Simulation summary

With HSE06, we obtain for Eu$_5$Ta$_4$O$_{15}$ (space group P$\bar{3}$m1, No. 164) a calculated least direct gap of 1.23 eV.
With r2SCAN, we obtain for L21 InAg2Pr an energy of formation of -0.4 eV per atom.
Calculations on K$_2$TiSi$_3$O$_9$ (space group R3, No. 146) with r2SCAN yield an electrons per atom (filled shells, K 3p) of 6.0, a band centre from the valence band top (filled shells, K 3p) of -11.29 eV, an electrons per atom (filled shells, Ti 3d) of 1.9, a band centre from the valence band top (filled shells, Ti 3d) of -3.04 eV, an electrons per atom (filled shells, Si 3p) of 0.9 and a band centre from the valence band top (filled shells, Si 3p) of -4.19 eV.
With r2SCAN+rVV10, we obtain for CsCdInCl6 (space group P312) a field gradient Vzz (In) of -0.29 ×10²¹ V/m², a field gradient's asymmetry (In) of 0.00, a quadrupole coupling size (In) of 5.44 MHz, a highest NQR line (In) of 0.907 MHz, a field gradient Vzz (Cl) of -9.74 ×10²¹ V/m² and a field gradient's asymmetry (Cl) of 0.87.